{"formula": "AuAl2", "sg": "Fm-3m", "case": "Au on Al's site paired with one Al vacancy", "xc": "r2SCAN", "remark": "this method missed its lab check on diffusion in compounds", "migration barrier [eV]": 0.93, "activation energy of diffusion, formation plus migration (stoichiometric crystal at 300 °C) [eV]": 3.85}
{"formula": "tetragonal Ta", "sg": "P42/mnm", "case": "interstitial copper diffusion", "xc": "r2SCAN", "remark": "not checked against measurements; activation energies built on it missed their lab check", "migration barrier (along [001]) [eV]": 0.92, "migration barrier (in all three dimensions) [eV]": 1.09}
{"formula": "orthorhombic MoN", "sg": "Pnma", "case": "interstitial nickel diffusion, a > c > b", "xc": "PBEsol on r2SCAN geometries", "remark": "not checked against measurements; the perfect host can distort, which makes this less sure", "migration barrier (along [010]) [eV]": 2.65, "migration barrier (in all three dimensions) [eV]": 2.97, "solution energy at the highest saddle (against bulk Ni) [eV]": 6.99}
{"formula": "Sc adatom on Al/Sc-terminated C15 Al2Sc(110)", "case": "ideal surface with the energetically preferred termination", "xc": "PBEsol", "remark": "the same calculation in r2SCAN missed its lab check on pure metals' adatoms; its lowest form is Sc on Al's site plus Al adatom; a lower path may exist; no saddle was resolved above the path's highest minimum; the saddle point is unconfirmed; uses lower magnetic states in which it wasn't relaxed; this ideal face wouldn't be stable in equilibrium", "migration barrier (across [-110]) [eV]": 2.09, "activation energy of diffusion, formation plus migration (across [-110], stoichiometric crystal at 300 °C) [eV]": 2.77, "migration barrier counted from the lowest metastable state on its path (across [-110]) [eV]": 1.71}